{"formula": "BrCsO6Ti", "sg": "P312", "case": "same cell size and shape as CsTiO6I", "xc": "DFT (PBEsol)", "remark": "doubtful", "εs": 14}
{"formula": "rhombohedral LaAlO3", "sg": "R-3c", "xc": "r2SCAN meta-GGA", "εs": 27, "expt.": "static permittivity 23.4 (rhombohedral perovskite, ceramic, 298 K, microwave frequency)"}
{"formula": "Cs2F4O2W", "sg": "C2/m", "xc": "DFT (PBEsol)", "εs": 13}
{"formula": "BrCl2Cs3", "sg": "Cmcm", "xc": "r2SCAN meta-GGA", "εs": 5}
{"formula": "O3ScY", "sg": "P63/mmc", "xc": "r2SCAN+D3(BJ)", "εs": 20, "expt.": "O3ScY (amorphous): static permittivity 17 (film)"}
{"formula": "LuAsO4", "sg": "I41/a", "xc": "r2SCAN meta-GGA", "εs": 12}
{"formula": "Br2Cl4InLiNa2", "sg": "P1", "case": "+0.8% uniaxial deformation along [100]", "xc": "DFT (PBEsol)", "εs": 7}
{"formula": "AsCs3Ga3H3Sb2", "sg": "R3", "xc": "DFT (PBEsol)", "remark": "doubtful", "εs": 13}
{"formula": "BaSr4N2O2", "sg": "C2/m", "xc": "r2SCAN+D3(BJ)", "remark": "doubtful", "εs": 66}
{"formula": "CsNO3", "sg": "Pmmn", "case": "(100) biaxial strain, ε = +1%", "xc": "r2SCAN meta-GGA", "εs": 6, "expt.": "unstrained CsNO3 (phase not stated): static permittivity 8.3 (single crystal, along c, 298 K, at 500 kHz)"}
{"formula": "CdMg2S3SeZn", "sg": "Pm", "xc": "r2SCAN meta-GGA", "εs": 8}
{"formula": "K2TiTeO6", "sg": "Fm-3m", "case": "on the lattice of K2HfTeO6", "xc": "DFT (PBEsol)", "remark": "doubtful", "εs": 158}
{"formula": "Sr2BeN2", "sg": "I4/mmm", "xc": "DFT (PBEsol)", "remark": "doubtful", "εs": 18}
{"formula": "Cd2GaNaS3Se", "sg": "Cm", "xc": "r2SCAN meta-GGA", "εs": 8}
{"formula": "Ca4Po3Te", "sg": "Pm-3m", "case": "+3.6% biaxial strain in the (001) plane", "xc": "r2SCAN+D3(BJ)-ATM", "εs": 14}
{"formula": "KAgC2N2", "sg": "C2/m", "xc": "r2SCAN meta-GGA", "εs": 3}
{"formula": "MgPbSSe", "sg": "P1", "xc": "DFT (PBEsol)", "remark": "doubtful: it relaxed to a cell whose proportions differ from the given one's by over 8%", "εs": 37}
{"formula": "Cl5NbRb2Se", "sg": "I4mm", "case": "P = 2 GPa", "xc": "r2SCAN meta-GGA", "εs": 7}
{"formula": "GeInO3", "sg": "P-31m", "xc": "r2SCAN meta-GGA", "εs": 9}
{"formula": "CsRbAuBi", "sg": "Ama2", "xc": "r2SCAN meta-GGA", "remark": "doubtful", "εs": 12}
{"formula": "Al2BGaN4", "sg": "P3m1", "xc": "DFT (PBEsol)", "εs": 12}
{"formula": "Ga4La4O4S5Se3", "sg": "Pm", "xc": "r2SCAN meta-GGA", "εs": 22}
{"formula": "CsHTe", "sg": "P21/m", "xc": "DFT (PBEsol)", "εs": 6}
{"formula": "NbO4Sc", "sg": "F-43m", "case": "same cell size and shape as AlNbO4", "xc": "r2SCAN meta-GGA", "εs": 6}